G0W0@ωB97X-D3(BJ)//ωB97X-D3(BJ) run on gaseous InMe3(OH2), name: aquatrimethylindium (remark: not checked against measurements) finished: ionisation energy of occupied level 2, counted from the highest, degenerate levels grouped = 11.9 eV, ionisation energy of occupied level 3, counted from the highest, degenerate levels grouped = 13.3 eV, ionisation energy of occupied level 4, counted from the highest, degenerate levels grouped = 13.5 eV, ionisation energy of occupied level 5, counted from the highest, degenerate levels grouped = 14.3 eV, ionisation energy of occupied level 6, counted from the highest, degenerate levels grouped = 16.2 eV, ionisation energy of occupied level 7, counted from the highest, degenerate levels grouped = 20.0 eV